VIr3 (100) (space group I4/mmm) (film thickness 9.5 Å) was studied in GGA-PBEsol, where its ⟨dNN⟩ equals 2.583 Å, its height difference between the highest and lowest nuclei in the film equals 7.430 Å and its separation of the closest pair of atoms equals 2.543 Å.

Within DFT-LDA, β-tin Si (001) (film thickness 5.3 Å) is found to have a ⟨dNN⟩ of 2.379 Å, a height difference between the highest and lowest nuclei in the film of 3.146 Å and a separation of the closest pair of atoms of 2.379 Å.

Within GGA-PBE, NaYO2 (11-20) (space group R-3m) (film thickness 5.1 Å) is found to have a ⟨dNN⟩ of 2.250 Å, a height difference between the highest and lowest nuclei in the film of 3.198 Å and a separation of the closest pair of atoms of 2.161 Å.

Within GGA-PBE, B2 LaHg (110) (film thickness 5.5 Å) is found to have a ⟨dNN⟩ of 3.243 Å, a height difference between the highest and lowest nuclei in the film of 2.861 Å and a separation of the closest pair of atoms of 3.243 Å.

Within GGA-PBEsol, B1 InN (001) (film thickness 18.6 Å) is found to have a ⟨dNN⟩ of 2.315 Å, a height difference between the highest and lowest nuclei in the film of 16.26 Å and a separation of the closest pair of atoms of 2.302 Å.

Within GGA-PBEsol, Mo4GaSe8 (001) (space group F-43m) (film thickness 10.1 Å) is found to have a ⟨dNN⟩ of 2.432 Å, a height difference between the highest and lowest nuclei in the film of 7.914 Å and a separation of the closest pair of atoms of 2.389 Å.

A two-dimensional (2D) nanosheet of ordered HfS0.5SeTe0.5 (space group Cm) (1-layer-thick film) was studied in PBE+D3(BJ), where its ⟨dNN⟩ equals 2.639 Å, its vertical distance between the top and bottom atoms equals 3.486 Å, its length of lattice vector a equals 3.737 Å and its lattice parameter b equals 6.473 Å.

Within DFT-LDA, the (101) surface of L10 NiCu (space group P4/mmm) (10.0 Å film) is found to have a ⟨dNN⟩ of 2.416 Å, a height difference between the highest and lowest nuclei in the film of 8.044 Å and a separation of the closest pair of atoms of 2.380 Å.

The (110) surface of Mg2CdZnO4 (space group P4mm) (4.4 Å film) was studied in GGA-PBEsol, where its ⟨dNN⟩ equals 2.098 Å, its height difference between the highest and lowest nuclei in the film equals 2.471 Å and its separation of the closest pair of atoms equals 2.055 Å.

Within GGA-PBE, KNi2S2 (101) (space group I4/mmm) (film thickness 3.7 Å) is found to have a ⟨dNN⟩ of 2.347 Å, a height difference between the highest and lowest nuclei in the film of 2.446 Å and a separation of the closest pair of atoms of 2.127 Å.

wurtzite AlAs (10-10) (space group P63mc) (film thickness 6.9 Å) was studied in GGA-PBEsol, where its ⟨dNN⟩ equals 2.410 Å, its height difference between the highest and lowest nuclei in the film equals 5.146 Å and its separation of the closest pair of atoms equals 2.370 Å.

The (010) surface of NbWMo (space group Fmm2) (4.6 Å film) was studied in GGA-PBE, where its ⟨dNN⟩ equals 2.622 Å, its height difference between the highest and lowest nuclei in the film equals 2.351 Å and its separation of the closest pair of atoms equals 2.551 Å.

Within GGA-PBEsol, HfTaSi (010) (space group Ima2) (film thickness 6.3 Å) is found to have a ⟨dNN⟩ of 2.590 Å, a height difference between the highest and lowest nuclei in the film of 4.968 Å and a separation of the closest pair of atoms of 2.463 Å.

A two-dimensional (2D) nanosheet of PbSiCSn (space group Pmm2) (number of layers: 3) was studied in rev-vdW-DF2, where its ⟨dNN⟩ equals 2.215 Å, its vertical distance between the top and bottom atoms equals 21.81 Å and its average spacing between adjacent layers equals 8.502 Å.

ordered TaW0.5Mo0.5N2 (010) (space group Cm) (film thickness 7.6 Å) was studied in GGA-PBEsol, where its ⟨dNN⟩ equals 1.988 Å, its height difference between the highest and lowest nuclei in the film equals 6.766 Å and its separation of the closest pair of atoms equals 1.925 Å.

Within GGA-PBE, ordered PtGe0.5Si0.5 (010) (space group P21/m) (film thickness 5.5 Å) is found to have a ⟨dNN⟩ of 2.430 Å, a height difference between the highest and lowest nuclei in the film of 3.846 Å and a separation of the closest pair of atoms of 2.383 Å.

ordered Mg0.5Zn0.5Te (11-20) (space group P3m1) (film thickness 6.7 Å) was studied in GGA-PBE, where its ⟨dNN⟩ equals 2.669 Å, its height difference between the highest and lowest nuclei in the film equals 4.932 Å and its separation of the closest pair of atoms equals 2.601 Å.

Sc2InN3 (110) (space group I4/mmm) (film thickness 4.5 Å) was studied in DFT-LDA, where its ⟨dNN⟩ equals 2.133 Å, its height difference between the highest and lowest nuclei in the film equals 2.344 Å and its separation of the closest pair of atoms equals 2.079 Å.

Within PBE+D3(BJ), a sheet of VSnS4 (space group P2/m) (1 layer) (remark: doubtful: the cell's symmetry or starting geometry may have kept it from a lower structure) is found to have a ⟨dNN⟩ of 2.415 Å and a vertical distance between the top and bottom atoms of 2.896 Å.

A two-dimensional (2D) nanosheet of ordered Ta0.25Nb0.75S2 was studied in GGA-PBEsol, where its ⟨dNN⟩ equals 2.453 Å, its vertical distance between the top and bottom atoms equals 3.182 Å, its length of lattice vector a equals 6.605 Å, its mean nearest-neighbour (NN) distance of tantalum for a coordination number of 6 equals 2.455 Å and its mean nearest-neighbour (NN) distance of niobium for a coordination number of 6 equals 2.464 Å.

Within GGA-PBE, Ti2CN (110) (space group P4/mmm) (film thickness 8.6 Å) is found to have a ⟨dNN⟩ of 2.076 Å, a height difference between the highest and lowest nuclei in the film of 6.559 Å and a separation of the closest pair of atoms of 1.987 Å.

Within DFT-LDA, La3Sn7 (100) (space group Cmmm) (film thickness 9.1 Å) is found to have a ⟨dNN⟩ of 3.102 Å, a height difference between the highest and lowest nuclei in the film of 7.131 Å and a separation of the closest pair of atoms of 2.874 Å.

Within r²SCAN, ordered Ta0.5Nb0.5C (11-20) (space group R-3m) (film thickness 4.7 Å) is found to have a ⟨dNN⟩ of 2.167 Å, a height difference between the highest and lowest nuclei in the film of 3.197 Å and a separation of the closest pair of atoms of 2.101 Å.

The (010) surface of VPtNi (space group Imm2) (5.5 Å film) was studied in GGA-PBE, where its ⟨dNN⟩ equals 2.518 Å, its height difference between the highest and lowest nuclei in the film equals 3.696 Å and its separation of the closest pair of atoms equals 2.493 Å.